First-principles data

B- and P-doped silica glass with B:P:Si = 3:2:14 (simulated as Si28B6P4O75), reaction P-O + H2S → P-SH + H-O of one molecule with one P-O bond, at one 1.58 Å bond picked for a low transition state, with the attacked P bonded to 4 O, and the leaving O to 1 P and 1 Si at an angle of 131° to the bond, before the molecule comes / r2SCAN+rVV10 (remark: the glass is a bond-switching model) / net charge on the attacked P by Bader partitioning: 3.77 e / Bader charge of the leaving oxygen: -1.59 e
P-doped amorphous SiO2 (PSG) with eight Si atoms for every P atom (simulation cell Si32P4O74), reaction P=O + H2 → P(H)-OH of one molecule with one P=O bond, at one 1.45 Å bond picked for a low product, with the attacked P bonded to 4 O, and the double bond's O to 1 P, at the transition state / r2SCAN+rVV10 (remark: the glass is a bond-switching model; other bonds change too; the highest of 2 saddles; a higher saddle may lie on the way) / net charge on the attacked P by Bader partitioning: 3.65 e / Bader charge on the O atom of the double bond: -1.43 e / Bader charge of the molecule-derived attacking H: -0.61 e / Bader charge of the transferred hydrogen: 0.69 e